Crystal	System	Method	Remark	E_inc (negative = favorable) [eV]
GaAs(110) clean surface	reaction Sn (adatom) + Ga (top layer) → Sn (top layer) + Ga (adatom) (incorporation of an adatom), periodic surface cell, 1.35 nm²	RPBE//r2SCAN+rVV10	not checked against measurements	-0.11
InAs(110) clean surface	reaction Mg (adatom) + In (top layer) → Mg (top layer) + In (adatom) (incorporation of an adatom), periodic surface cell, 1.57 nm²	r2SCAN+rVV10	not checked against measurements; includes a rearrangement of the surface	-0.71